DFT results

HSE06 run on diamond-cubic Ge [Fd-3m], As on Ge's site next to a vacancy of Ge, at the measured lattice, charge 0, spin 1/2, about Cs symmetry, nucleus: Ge with 4 Ge at 2.44 to 2.47 Å, 4.19 Å from the atom with the most spin, mean of 2 alike (remark: probably depends on the cell's size; sensitive to the k-mesh; rough, as it's sensitive to the k-mesh; the isotropic part lacks core polarization) finished: ⁷³Ge hyperfine principal value A_1 (ordered by increasing magnitude) = -4.05 MHz, ⁷³Ge hyperfine principal value A_2 (ordered by magnitude) = -4.31 MHz, germanium-73 hyperfine interaction along the principal axis of strongest coupling = -11.6 MHz